Computed values

We ran r²SCAN on Ru substitution for Ti at the (113) TB of C54 TiSi2 (substituting on the most open Ti site, one solute atom per 0.72 nm², with a the shortest axis and c the longest) (remark: not checked against measurements) and found that its solute segregation energy, referenced to a substitutional site in bulk TiSi2 (negative values favour segregation) is -0.46 eV.